DFT results

MACE-MPA-0 (machine-learned potential) predicts that In2Al2AsSb3 (P3m1) (remark: without LO-TO splitting) has a highest-frequency Γ mode without LO–TO splitting of 318 cm^-1.
GGA-PBEsol gives monoclinic Ag2CdGeSe3Te (Cm) (remark: without LO-TO splitting) a highest-frequency Γ mode without LO–TO splitting of 254 cm^-1.
GGA-PBEsol gives SrLa4Ag5 (P4/mmm) (remark: without LO-TO splitting) a highest-frequency Γ mode without LO–TO splitting of 115 cm^-1.
PET-OMat-S (machine-learned potential) gives trigonal Mo3MnAl2C2 (P3m1) (remark: without LO-TO splitting) a highest-frequency Γ mode without LO–TO splitting of 620 cm^-1.
GGA-PBEsol predicts that tetragonal Sc5RuPd4 (P4/mmm) (remark: without LO-TO splitting) has a highest-frequency Γ mode without LO–TO splitting of 308 cm^-1.
r²SCAN gives Co2Pt2Ni3 (C2/m) (remark: without LO-TO splitting) a highest-frequency Γ mode without LO–TO splitting of 254 cm^-1.
GGA-PBEsol predicts that tetragonal MoCoNi2Si5 (I-4m2) (remark: without LO-TO splitting) has a highest-frequency Γ mode without LO–TO splitting of 411 cm^-1.
GGA-PBEsol gives tetragonal AlSnS2 (I4/mcm) (remark: without LO-TO splitting) a highest-frequency Γ mode without LO–TO splitting of 472 cm^-1.
SevenNet-l3i5 (machine-learned potential) gives tetragonal Sc3ZnAl2 (P4/mmm) (remark: doubtful: it relaxed to a cell whose proportions differ from the given one's by over 8%; without LO-TO splitting) a highest-frequency Γ mode without LO–TO splitting of 275 cm^-1.
PET-MAD-S 1.6+D3(BJ) (machine-learned potential) predicts that trigonal CsMgTlCl6 (P312) (remark: without LO-TO splitting) has a highest-frequency Γ mode without LO–TO splitting of 296 cm^-1.
GGA-PBEsol predicts that PdSbF6 (Fm-3m) (remark: without LO-TO splitting) has a highest-frequency Γ mode without LO–TO splitting of 424 cm^-1.
GGA-PBEsol gives rhombohedral Pt3Ag2 (R-3m) (remark: without LO-TO splitting) a highest-frequency Γ mode without LO–TO splitting of 190 cm^-1.